Simulation summary

At the HSE06 level, ordered Ba<sub>1.5</sub>Ca<sub>1.5</sub>SbN [P6<sub>3</sub>/mmc, No. 194] shows a computed direct gap E<sub>g</sub>^dir of 1.40 eV.
At the r2SCAN level, a (201)-oriented FeCoSi surface [Pnma, No. 62] (remark: perhaps lowered by a distortion) shows a surface formation energy of 1.89 J m-2.
According to r2SCAN, Ca<sub>4</sub>Ni<sub>3</sub>C<sub>5</sub> [C2/m, No. 12] has a magnetic moment per atom of 0.00 μB per atom.
At the r2SCAN level, a (001)-oriented Cu<sub>2</sub>BeSiTe<sub>4</sub> surface [I-42m, No. 121] shows a surface formation energy of 0.47 J m-2.
At the an optimally tuned hybrid (PBE-based, with a spin-orbit correction) level, cubic antiperovskite Mg<sub>3</sub>SbN shows a computed band gap indirectness (E<sub>dir</sub> − E<sub>g</sub>) from the optimally tuned hybrid of 0.13 eV.
According to r²SCAN+rVV10, V<sub>5</sub>Te<sub>8</sub> [C2/m, No. 12] has a highest magnetic moment on any atom of 1.97 μ_B, a saturation magnetization of 0.33 T, a magnitude of the spin polarisation P at the Fermi energy of 80 % and an energy by which FM order is favored over the best competing order of 16 meV per magnetic atom.
At the HSE06 level, Ba<sub>2</sub>S<sub>3</sub> [I4<sub>1</sub>md, No. 109] shows a computed bandgap energy of 2.57 eV.
According to r2SCAN, ErBiO<sub>3</sub> [R3c, No. 161] has an atomic volume of 15.5 Å³/atom.